Computed values

Pt5Al (P-62m, No. 189), (10-10) face, 16.6 Å film
functional: r²SCAN+SOC
work function: 5.3 eV

Sc2TiGa9 (P4/mmm, No. 123)
functional: r²SCAN
density of states within about 0.4 eV of the Fermi level: 0.377 states/eV per atom

Heusler TiFe2Sn (Fm-3m, No. 225)
functional: r²SCAN+rVV10
onset of strong absorption (10 per μm): 1.092 eV
reflectance at 589 nm: 60.38 %
refractive index at 589 nm: 5.510
extinction coefficient at 589 nm: 3.640
refractive index at 193 nm: 1.674
extinction coefficient at 193 nm: 1.806

CaPtH4 (Immm, No. 71)
functional: LDA
remark: doubtful: it includes the strain energy of another functional's geometry
energy of formation: -0.6 eV/atom

ZrSn4S4Se6 (P3m1), P substituting for Se (site 4 of 6), 1 in 18
functional: HSE06+D3(BJ)
computed gap between filled and empty levels: 0.000 eV

Ir2Co (C2/m, No. 12), (100) face, 9.3 Å film
functional: SOGGA
net moment: 0.7 μB/atom

CdSn3Se4 (R-3m, No. 166), (10-10) face, 3.6 Å film
functional: PBEsol
surface energy: 0.4 J/m2

ZrNiSi (P63mc, No. 186), (11-20) face, 6.0 Å film
functional: HSE06
remark: doubtful: it includes the strain energy of another functional's geometry
surface energy: 2.4 J/m2

Zr5C4N (Immm, No. 71), (010) face, 7.0 Å film
functional: r²SCAN
remark: doubtful
work function: 3.3 eV

CoCu2Al4 (R-3m, No. 166), (11-20) face, 6.9 Å film
functional: r²SCAN
work function: 4.4 eV

Ag2SnSTe2 (Cm, No. 8)
functional: LDA
remark: doubtful: the k-points may have missed a band edge, or a crossing of bands
computed gap between filled and empty levels: 0.022 eV

Mg2Mo3O8 (P63mc, No. 186), Cu_Mg (6-fold site), 1 in 4
functional: LDA
remark: doubtful: it includes the strain energy of another functional's geometry
substitution energy: 5.0 eV